Computed values

| crystal | functional | remark | surface exchange rate per path for the adatom at 25 °C [s⁻¹] | surface exchange rate per path for the adatom at 100 °C [s⁻¹] | surface exchange rate per path for the adatom at 250 °C [s⁻¹] | surface exchange rate per path for the adatom at 400 °C [s⁻¹] |
|---|---|---|---|---|---|---|
| a single Zn adatom on Cu(110) | transition-state theory on RPBE with r2SCAN+rVV10's prefactor | the same calculation in r2SCAN+rVV10 missed its lab check on barriers; the prefactor is assumed, and may be tenfold off | 1.1e+08 | 7.9e+08 | 7.7e+09 | 2.7e+10 |